formula; space group; method; formation energy [eV/atom]
AlHg₈Si₂AsTe₁₆; P4̄; r2SCAN+rVV10; -0.1